A 2D form of BiSbSnTe4 was studied in HSE06@PBE, where its electron affinity χ equals 4.06 eV.
A 2D form of SbScSeTe2 was studied in HSEsol (remark: doubtful), where its electron affinity χ equals 4.59 eV.
A sheet of Bi2Se2Te (+0.8% biaxial strain in its plane) was studied in DFT-r2SCAN, where its electron affinity χ equals 4.69 eV.
Within HSEsol, a 2D form of S2Si (in the GeS2 lattice) is found to have an electron affinity χ of 3.86 eV.